DFT results

[ωB97M-V/SMD//B3LYP-D4] the aqueous cleavage of the Si-O bond of Si(OSiH3)F2-OSiH3 (a cluster model of SiO2) by water (helped by H3PO4), 3 further explicit waters, etchant at 1 mol/L, associative path (remark: this method missed its lab check): ΔG(TS3, H transfer) vs. separated reactants at 25 °C = 45.9 kJ mol⁻¹, Gibbs free energy of the third intermediate (adduct) relative to the separated reactants at 25 °C = 43.2 kJ mol⁻¹
[r2SCAN on r2SCAN+rVV10 geometries] Mo(110), with half a layer of O in threefold hollows (2×1), N atom (bonded to 2 C and Hf; one of 2 alike) of intact adsorbed Hf(NEtMe)4, coverage 0.55 per nm² (remark: at best metastable, as a reacted form is lower): ground-state q_Bader(N) = -1.27 e, Bader charge on N in the core-hole state, including the charge of the hole = -1.19 e, adsorbate Bader electron gain in the core-hole state (overstates charge transfer) = 0.44, range of initial-state N 1s core-level shifts among like atoms (max − min) = 0.19 eV
[r2SCAN meta-GGA] Ti (space group P63/mmc), lithium hopping between interstitial positions: local magnetic moment on Li in the most stable configuration = 0 Bohr magnetons, relaxation volume Ω_rel of the lowest-energy state = 12.9 Å³, closest Li-Ti contact in the lowest-energy structure = 2.16 Å
[r2SCAN with a full core hole] non-crystalline In–Ga–Zn oxide with [In]:[Ga]:[Zn] = 1:2:1, O atom (of those within 4 Å) whose 1s level changes most at an O vacancy (charge 0) (remark: such values missed their lab check; a learned potential made the glass; some sites include a lasting rearrangement of the glass): 32-site average of the O K-shell photoabsorption threshold Eth (0.25 Mb crossing, 1 eV smearing, calibrated to the experimental ZnO peak position) = 531.97 eV, lowest O K-edge XAS onset energy among 32 sites (at a cross section of 0.25 Mb, broadened by 1 eV, aligned to the experimental ZnO peak) = 530.54 eV, O K-edge XANES onset energy (maximum across 32 sites, 0.25 Mb cross-section criterion, 1 eV broadening, energy scale aligned with the measured ZnO peak) = 533.04 eV, 1σ spread in the O K-edge onset energy across 32 sites = 0.54 eV, O K-edge absorption onset averaged over the 7 sites bonded to 2 Ga and 1 Zn (0.25 Mb threshold, 1 eV broadening, calibrated to the measured ZnO peak) = 532.36 eV, O K-edge absorption onset averaged over the 3 sites bonded to 2 In and 1 Ga (0.25 Mb threshold, 1 eV broadening, calibrated to the measured ZnO peak) = 531.29 eV
[r2SCAN molecular dynamics] initially bare monoclinic HfO2(-111), then modified (O replaced by 2 Cl: 3.1 per nm²), recoil ejection of Hf from the surface, kick along the outward normal to the Hf atom, which has 4 Hf-O and 2 Hf-Cl bonds to the surface and lies 2.33 Å below the highest atom, 1.31 nm² cell at 0 K, one trajectory after a recoil of 21.91 eV, the departing fragment being the kicked atoms with any ligands that hung on them, less any that have broken away (remark: may be off, as the trajectory didn't conserve energy well): vertical rise of the escaping fragment at 10.52 fs = 0.50 Å, vertical rise of the escaping fragment at 22.73 fs = 1.04 Å, vertical rise of the escaping fragment at 36.5 fs = 1.57 Å, vertical rise of the escaping fragment at 49.27 fs = 2.00 Å, vertical rise of the escaping fragment at 67.8 fs = 2.53 Å, vertical rise of the escaping fragment at 89.2 fs = 3.01 Å
[HSE06 hybrid DFT] tetragonal (P42/nmc) HfO2 with Al on 3.12% of the cation sites and H on 1.56% of the anion sites, stress-free, one quasi-random Hf31AlO63H cell (remark: not checked against measurements; the tetragonal cell is distorted, and is tetragonal only on average): mean electronic dielectric constant = 4.37
[DD-PBE0 on HSE06 geometries] alpha-quartz SiO2, pair made of gallium substituting for silicon and phosphorus substituting for silicon, charge +1, spin 1/2, about C1 symmetry, nucleus: Ga with 4 O at 1.75 to 1.92 Å, part of the defect, 1.92 Å from the atom with the most spin (remark: HSE06, which gave the structure, may spread the hole too far; the sign means little, as η is near 1): ⁶⁹Ga quadrupole coupling constant = -48.9 MHz
[HSE06 hybrid DFT] cristobalite-like GeSe2 (space group I-42d), Be on Ge's site, with the pure elements as reservoirs (remark: not checked against measurements): defect formation energy at mid-gap = 0.20 eV, equilibrium charge state for a mid-gap Fermi level = -2 e, defect formation energy of the 0 charge state for EF at the valence band edge = 0.41 eV, defect formation energy of the -2 charge state for EF at the valence band edge = 2.64 eV